Q: What does HSE06 give for AlAg7 (#139) (remark: doubtful: it includes the strain energy of another functional's geometry)?
A: The enthalpy of formation is 0.0 eV/atom.